DFT results

compound	space group	system	method	remark	result
HfSiO4	I41/amd	Si on Hf's site next to Si on Hf's site, charge +1, spin 1/2, about C1 symmetry	DD-PBE0 on HSE06 geometries	-	spin population summed over all Hf atoms -0.01 electrons; spin population summed over all O atoms 1.01 electrons; spin population summed over all Si atoms -0.01 electrons
hafnium zirconium oxide (HfZrO$_{4}$)	Pc, monoclinic	Y–La defect pair (Y$_\text{Hf}$–La$_\text{Zr}$), polar orthorhombic phase, alternating Hf/Zr (001) layers, charge state -1, S = 1/2, approximately C1 symmetry	PBEsol on HSE06 geometries	this charge is never the stable one	spin population summed over all Hf atoms 0.00 electrons; spin population summed over all La atoms 0.03 electrons; spin population summed over all O atoms 0.98 electrons; spin population summed over all Y atoms 0.00 electrons; spin population summed over all Zr atoms -0.01 electrons
quartz (SiO$_{2}$)	P3$_{2}$21, trigonal	O–Hf defect pair (O$_\text{i}$–Hf$_\text{Si}$), q = +2, S = 1, approximate C1 symmetry	PBEsol on HSE06 geometries	-	spin population summed over all Hf atoms 0.00 electrons; spin population summed over all O atoms 1.97 electrons; spin population summed over all Si atoms 0.03 electrons
m-HfO$_{2}$	-	Ti–Si defect pair (Ti$_\text{Hf}$–Si$_\text{Hf}$), +1 charge state, S = 1/2, symmetry close to C1	r²SCAN on HSE06 geometries	a lower, rearranged state exists	spin population summed over all Hf atoms -0.02 electrons; spin population summed over all O atoms 1.03 electrons; spin population summed over all Si atoms -0.01 electrons; spin population summed over all Ti atoms 0.00 electrons